monoanion [VF6]⁻ in water solution, octahedral, singlet | ωB97M-V/SMD//B3LYP-D4 with no outer waters | V–F Wiberg BO 0.77
corundum (Al2O3), substitutional lead impurity at the aluminum site, with the pure elements as reservoirs | rev-vdW-DF2 with HSE06 band edges (remark: not checked against measurements) | energy of defect formation with the Fermi level at the gap centre 9.32 eV | q minimizing the formation energy E_f(q) at E_F = E_g/2 above the VBM 0.00 e
otherwise clean Ge(001)-2×1, reaction H* + H* → H2(g) (recombinative desorption) at neighbouring atoms of two dimers in one row (Ge-H and Ge-H), 2.56 nm² cell | RPBE//r²SCAN+rVV10 (remark: r2SCAN+rVV10 missed its lab check on barriers) | energy barrier 1.30 eV | reverse barrier from the adsorbed products 0.81 eV
amorphous InGaZnO4 of low density (5.24 g/cm³), O atom (neighbours Ga at 1.94 Å (which has 5 O), In at 2.16 Å (6 O), In at 2.20 Å (4 O), In at 2.21 Å (5 O); 3.19 Å from the defect) at an O vacancy holding one H (charge 0; as H on metal; the missing O was bonded to 1 In, 1 Ga and 1 Zn; nearest metals Ga at 1.9 Å, Zn at 2.3 Å, In at 2.3 Å, Zn at 2.7 Å and In at 3.2 Å) | HSE06 on r²SCAN geometries (remark: not checked against measurements; a learned potential made the glass; it may ionize in a larger cell; this form is never the stable one in HSE06) | isotropic component of the ¹⁷O hyperfine tensor -91.0 MHz | oxygen-17 principal hyperfine parameter A of smallest magnitude -81.0 MHz | intermediate-magnitude principal component of the oxygen-17 hyperfine interaction -81.0 MHz | principal value of A(¹⁷O) with the largest magnitude -110 MHz
gaseous YOCl⁻, doublet, anion of: chlorooxoyttrium | ωB97X-D3(BJ) | harmonic normal-mode frequency no. 1 of 3 counted from the lowest 137 cm⁻¹ | harmonic normal-mode frequency no. 2 of 3 counted from the lowest 291 cm⁻¹ | harmonic normal-mode frequency no. 3 of 3 counted from the lowest 812 cm⁻¹
Cl-atom loss on electron ionization of gaseous GeClI2 (products: GeI2⁺ + Cl + 2 e⁻) | ωB97M-V//ωB97X-D3(BJ) (remark: not checked against measurements) | thermochemical threshold at 0 K 11.18 eV
alpha-quartz SiO2, interstitial platinum atom | HSE06 hybrid DFT (remark: a lower state may be missing; spin-orbit coupling matters here, and is left out; less sure for a partly filled d or f shell; the host's gap may be too narrow; this method missed its lab check) | ε(2+/+) − E_v 1.67 eV | E_c − ε(2+/+) 6.15 eV | ε(+/0) − E_v 3.59 eV | E_c − ε(+/0) 4.23 eV | ε(0/2−) − E_v 6.25 eV | E_c − ε(0/2−) 1.57 eV
TiN in Fm-3m, open step (edge ∥ [11-2]) on the (111) surface (N termination), unreconstructed, one layer high, from the vicinal (375) surface with terraces 7.4 Å wide, second lowest-energy edge termination in PBEsol at midway chemical potentials, whose least coordinated atom is N with 2 neighbours, stoichiometric | DFT (PBEsol) (remark: may include a rearrangement that the flat terrace's cell can't make) | relaxation-induced lowering of the step energy E_step per repeat unit along the edge -754 meV
a-HfO2/a-SiO2 between TiN(001) electrodes with 1.7 extra O atoms per nm², O atom (bonded to 2 Hf at 2.09 to 2.31 Å, 1 Ti at 2.19 Å and 1 La at 2.34 Å; bonded to the added La; 2.1 Å into the amorphous HfO2 from the electrode's outer plane) at La on Hf's site (2.9 Å into the amorphous HfO2 from the electrode's outer plane) in a stack | r²SCAN ΔSCF (remark: atoms' shifts narrowly missed their lab check; one small model of the interface; includes a wider rearrangement of the stack; the oxide's binding energies are probably too high) | O 1s BE (vs. E_F, calibrated to one measured line) 530.62 eV
YB2C2 in P4/mbm, r2SCAN structure | r²SCAN + spin-orbit coupling | areal ballistic conductance for transport normal to the (001) plane 0.542 ×10¹⁵ S/m² | areal ballistic conductance for transport normal to the (100) plane 0.496 ×10¹⁵ S/m² | areal ballistic conductance for transport normal to the (110) plane 0.502 ×10¹⁵ S/m² | areal ballistic conductance for transport normal to the (101) plane 0.504 ×10¹⁵ S/m² | areal ballistic conductance for transport normal to the (111) plane 0.508 ×10¹⁵ S/m²
bare Mo(110) surface relative to amorphous HfO2 with 6.7 OH nm⁻², initial uptake of MoCl5 after the inhibitor butanal (100 Pa; a full layer wherever it stays), precursor at 10 Pa | transition-state theory on r²SCAN+rVV10 (no better than guessing on published processes) (remark: this method missed its lab check on sticking probabilities; first steps on ideal surfaces, not a film's selectivity; one patch of a glass that a learned potential made; the limits are for a further step that takes 1 s or no time; this approach missed its lab check on selectivity; uptake on HfO2 is rough; uptake on Mo(110) is rough) | lower bound on the uptake rate on Mo(110) relative to that on HfO2 at 400 °C, as log10 -2.6 | lower bound on the uptake rate on Mo(110) relative to that on HfO2 at 550 °C, as log10 -5.4 | upper limit of the log10 uptake-rate ratio Mo(110)/HfO2 at 400 °C -1.5 | upper limit of the log10 uptake-rate ratio Mo(110)/HfO2 at 550 °C -2.0
the reaction SiClI* → SiCl* + I* on Ni/Si-terminated NiSi(111) | RPBE//rev-vdW-DF2 (remark: not checked against measurements; the surface itself rearranges; a bond is so stretched that an adsorbate may be little more than its pieces) | reaction energy with each species adsorbed separately -0.90 eV
amorphous carbon-doped silicon oxide (SiCOH) with a methyl/Si molar ratio of unity (represented by Si22C22O33H66), one HCl molecule | r²SCAN+rVV10 (remark: not checked against measurements; the glass is a bond-switching model; in some cells a lower path may be missing, or the top is approximate, as no saddle converged, or one of the path's saddles is unconfirmed, so the barrier may be too low) | overall permeation barrier along the optimal minimum-energy path (MEP) through the glass, referenced to the isolated gas species (5-cell median) 0.03 eV | ZPE-corrected E_a for permeation (energy maximum on the lowest-barrier route through the amorphous solid, relative to the free gaseous permeant, median of 5 cells) 0.08 eV | median diffusion activation energy E_D (5 cells, maximum along the most favourable pathway through the glass, measured from the most stable site) 0.51 eV | activation energy for diffusion with ZPE correction (peak of the most favourable route through the glass, measured from the lowest-energy site, median across 5 cells) 0.51 eV
NiLaSi2 in Cmcm, r2SCAN structure, axes c < a < b | PBEsol + Boltzmann transport with a constant mean free path (remark: the same calculation in r2SCAN missed its lab check; so anisotropic that a polycrystal's value can lie far from the mean) | ordinary Hall coefficient for B ∥ a and ω_cτ ≪ 1 at 295 K (R_H < 0 for electrons) 3.16 ×10⁻¹⁰ m³/C | low-field Hall coefficient R_0 for H ∥ b at T = 295 K 0.081 ×10⁻¹⁰ m³/C | normal Hall coefficient at 295 K in a weak magnetic field parallel to c (negative for n-type conduction) 2.52 ×10⁻¹⁰ m³/C | 295 K ordinary Hall coeff. (low field, avg. over directions, − for electrons, + for holes) 1.92 ×10⁻¹⁰ m³/C
amorphous oxide with a metal composition of In:Ga:Zn = 1:4:1, Zn atom (bonded to 4 O; 2.50 Å from the defect) at interstitial H (charge +1; as a hydroxyl; nearest metals Ga at 2.5 Å, Zn at 2.5 Å, In at 3.0 Å, Ga at 3.4 Å and In at 3.4 Å) | r2SCAN meta-GGA (remark: not checked against measurements; a learned potential made the glass; without the cell's charged background, about 0.2 eV higher per unit of positive charge; with the core hole its sign may differ) | initial-state Zn 1s core-level binding energy shift relative to the Zn average in the defect-free film 0.59 eV | ΔE_B(Zn 1s, initial state) with respect to the same site in the defect-free cell 0.12 eV
the aqueous cleavage of the Si-O bond of Si(OSiH3)2(OH)-OSiH3 (a cluster model of SiO2) by NH2OH (by its O), 3 further explicit waters, etchant at 1 mol/L, associative path | B3LYP-D4/C-PCM (remark: this method missed its lab check) | G(top) − G(bottom) at 25 °C for the two points that set the ωB97M-V barrier 100.4 kJ/mol
perovskite SrTiO3 with 1 substitutional Sc_Ti and 1 interstitial H in 8 formula units, lowest arrangement found, stress-free, space group P1 | DFT (PBEsol) (remark: not checked against measurements; its symmetry isn't settled) | lowest Γ-point optical phonon frequency (41-atom cell, no LO-TO splitting) 27 cm⁻¹ | frequency of the hardest optical Γ mode in the 41-atom cell with no LO-TO correction 2951 cm⁻¹
clean (110)-oriented AlAs surface, reaction Ga (adatom) + Al (top layer) → Ga (top layer) + Al (adatom) (incorporation of an adatom), 1.36 nm² cell | HSE06-D3(BJ)//r²SCAN+rVV10 (remark: not checked against measurements; includes a rearrangement of the surface) | ΔE_inc (negative if favourable) 0.66 eV
gaseous Mo(iPrCp)H2, name: dihydrido(isopropylcyclopentadienyl)molybdenum | B2GP-PLYP-D3(BJ)//ωB97X-D3(BJ) | doublet-state electronic energy with respect to the quartet state 0.12 eV
NO adsorption on Ni-terminated δ-Ni2Si(100), axes ordered b < a < c | detailed balance with unit sticking on optB88-vdW//rev-vdW-DF2 (remark: the same calculation in rev-vdW-DF2 missed its lab check on binding energies) | log10 of the desorption rate constant in s⁻¹ at 200 °C -5.6 | log10 of the desorption rate constant in s⁻¹ at 300 °C -1.9 | log10 of the desorption rate constant in s⁻¹ at 400 °C 0.7
homogeneous gas-phase protolytic reaction between ZrCl4 and HCOOH producing Zr(HCOO)Cl3 and HCl | collision-limit rate theory on r²SCAN-D4//ωB97X-D3(BJ) (remark: the same calculation in ωB97M-V missed its lab check on rates; no saddle was found, and the real rate may be far lower) | upper bound on log10(k_∞/cm³ molecule⁻¹ s⁻¹) at 100 °C -10.1 | upper bound on log10(k_∞/cm³ molecule⁻¹ s⁻¹) at 200 °C -10.0 | upper bound on log10(k_∞/cm³ molecule⁻¹ s⁻¹) at 300 °C -10.0 | upper bound on log10(k_∞/cm³ molecule⁻¹ s⁻¹) at 400 °C -9.9
fcc Rh(111)–B20 CoSi(001) contact, listed from the bottom up, matched at 15:5 surface cells, strained by up to 1.6%, each crystal's close-packed rows turned from the last one's by 3° | RPBE (remark: the same calculation in r2SCAN missed its lab check; an idealized interface) | work of adhesion between lower Rh and upper CoSi 2.99 J m-2
an N dangling bond (backed by three Ga) near the interface of Si3N4 on the polar faces of GaN, 0.8 Å into the GaN from interface 2, the N face, (000-1), of GaN against Si3N4, total charge 0, reaction: N• + H2 → N-H + H | HSE06 hybrid DFT (remark: one path at one site in one model; the released atom ends up bonded, not free; the reactants have a lower arrangement; not checked against measurements) | forward energy barrier 0.07 eV
isolated Se⁰–Mo⁰ atom pair, lowest electronic state found, head-on collision, by centre-of-mass energy | scalar-relativistic ωB97M-V (remark: not checked against measurements) | distance of closest approach r_0 at E = 1000 eV 0.626 Å | distance of closest approach r_0 at E = 3000 eV 0.4515 Å